Simulation summary

Formula, Space group, Functional, Remark, "n_avg (long-wavelength limit, mean over directions)"
In3AlP3As, "P3m1, no. 156", PBEsol, doubtful, 3.361
CdZnS2, "P3m1, no. 156", PBEsol, doubtful, 2.497